Q: What does RPBE on rescaled r2SCAN geometries give for a free-standing 1.11 nm thick (111) film of Ir [Fm-3m] (5 atomic layers, 300 K, current along [1-21]) (remark: not checked against measurements)?
A: The ballistic conductance per unit width is 25.0 G₀/nm, the ballistic conductance per unit cross-sectional area is 1.73 ×10¹⁵ S/m², the ballistic conductance per unit area relative to bulk is 0.875 and the conductivity relative to bulk at the same constant relaxation time is 0.741.

Q: What does r2SCAN+rVV10//rev-vdW-DF2 give for Mo(110): AlH3(N(CH3)3)* -> AlH2(N(CH3)3)* + H* (remark: the same calculation in rev-vdW-DF2 missed its lab check; it probably has a faster way to split)?
A: The E_TS − E_IS, with the adsorbed reactant as initial state is 0.07 eV and the E_TS − E(gas-phase reactant) is -3.88 eV.

Q: What does TASK on r2SCAN geometries give for 4H-SiC (P63mc) with Sn on 2.08% of the Si sites (1.0×10²¹ cm⁻³) (periodic array of neutral dopants, site beside 4 C (hexagonal), at the undoped r2SCAN lattice, site symmetry 3m, no spin-orbit coupling) (remark: not checked against measurements; another form is close in energy, and other methods may prefer it)?
A: The free-carrier-to-dopant ratio n_free/N_dop (carriers in host bands) is 0.00.

Task: estimate the transition-state theory on CCSD(T)//PBE0-D3(BJ) result for the gas-phase reaction Ti(NEt2)(OMe)3 → Ti(NHEt)(OMe)3 + C2H4 (remark: not checked against measurements).
Answer: log10 of the first-order rate coefficient at the high-pressure limit, in s⁻¹, at 200 °C -17.6, log10 of the first-order rate coefficient at the high-pressure limit, in s⁻¹, at 300 °C -12.2 and log10 of the first-order rate coefficient at the high-pressure limit, in s⁻¹, at 400 °C -8.4

Q: What does r2SCAN give for an In atom (bonded to 6 O; to 5 O without the defect; 3.80 Å from the defect) at interstitial H (charge -1; as H on metal; nearest metals Ga at 1.6 Å, Zn at 1.8 Å, Zn at 2.9 Å, Ga at 3.1 Å and Zn at 3.5 Å) in InGaZnO4 in the amorphous state (remark: such values missed their lab check, which had only other elements; a learned potential made the glass; usually not the lowest form at this charge; includes a lasting rearrangement of the glass)?
A: The C_Q(¹¹⁵In) is 177 MHz and the asymmetry η_Q of the quadrupole coupling tensor is 0.57.

Task: estimate the r2SCAN+rVV10 result for Cu(100) slab, initially bare, with Cl surface coverage of 3.9 atoms per square nanometre (cell area 1.01 nm²).
Answer: N_broken (back bonds, per cell) 0.0

Task: estimate the HSE06 ΔSCF result for a Si atom (bonded to 1 O at 1.61 Å, 1 F at 1.62 Å and 2 Si at 2.30 to 2.31 Å; bonded to the added F; 2.6 Å into the Si from the interface) at a regular Si-Si bond with added 2 F (charge 0; 0.6 Å into the Si from the interface) in a stack of structural model 3 of SiO2 on (001)-oriented Si (remark: atoms' shifts narrowly missed their lab check; one small model of the interface; atoms move off their sites; the frozen core made Si's shifts 12% too large in test molecules).
Answer: Si 2p core-level shift relative to the mean binding energy inside defect-free Si 1.75 eV

Task: estimate the PBE0-D3(BJ)//ωB97X-D3(BJ) result for the gas-phase reaction Ru(C2H5)Cp(CO) + Si(OH)(CH3)(OSiH3)2 → RuH(OSi(CH3)(OSiH3)2)(C2H5)Cp(CO) (second reactant: a molecular model of a silanol beside a methyl; surface modeled: a low-k organosilicate) (remark: not checked against measurements).
Answer: enthalpy of activation at 298 K (singlet pathway, from separated reactants) 73.7 kJ/mol

Task: estimate the r2SCAN result for the point defect Ca_C in diamond (C).
Answer: nearest-neighbour Ca–C distance, charge state +2 1.86 Å, Ca displacement from the ideal lattice site, charge state +2 0.37 Å, nearest-neighbour Ca–C distance, charge state +1 1.82 Å, Ca displacement from the ideal lattice site, charge state +1 0.51 Å, nearest-neighbour Ca–C distance, charge state -1 1.88 Å and Ca displacement from the ideal lattice site, charge state -1 0.35 Å

Task: estimate the binary-encounter-Bethe (BEB) theory on Hartree-Fock orbitals with an ωB97M-V threshold result for gaseous InMe2Cl (name: chlorodimethylindium) (remark: not checked against measurements).
Answer: total ionization cross section at an incident electron energy of 70 eV 13.1 Å², total ionization cross section at an incident electron energy of 100 eV 12.7 Å², total ionization cross section at an incident electron energy of 200 eV 10.1 Å², total ionization cross section at an incident electron energy of 500 eV 6.05 Å² and total ionization cross section at an incident electron energy of 1000 eV 3.70 Å²

Task: estimate the HSE06 ΔSCF on r2SCAN+rVV10 geometries result for a C atom (in C8H11O2Si; bonded to H and 2 C; one of 5 alike) of the adsorbed product of the step N-H* + SiPh(OMe)3 → N-SiPh(OMe)2* + MeOH on NH2- and NH-covered beta-phase Si3N4(0001) (6.0 and 6.0 per nm², respectively) (at a coverage of 0.67/nm²) (remark: its lab check passed, but had no case like this; the product may have lower forms).
Answer: C 1s core-level binding energy (CLBE, from the surface's pre-adsorption vacuum level, aligned to one measured peak) 289.05 eV

Q: What does r2SCAN on r2SCAN+rVV10 geometries give for a C atom (in C11H13Hf; bonded to 3 H and Hf) of reacted HfCp2Me2 (split into C11H13Hf (on O) and CH3 (on Si)) on dried a-SiO2 slab with a free OH coverage of 1.4 nm⁻² and strained Si exposed at the surface (at a coverage of 0.69/nm²) (remark: one small patch, and a learned potential made the glass; the surface is metastable, as it has a lower form; other products may be lower)?
A: The C Bader charge (ground state) is -0.39 e, the q_Bader(C) with the core hole (hole charge included) is -1.21 e and the increase in the adsorbate's Bader electron population with the core hole (an overestimate of the charge transfer) is 0.09.